Computed values

compound	space group	theory	remark	adsorption energy of H2O on a metal or metalloid ion less that of NH3 [eV]
Gd₅Y₃O₁₂(111) slab	I2₁2₁2₁	DFT (r2SCAN)	with the H2O and NH3 split	-1.01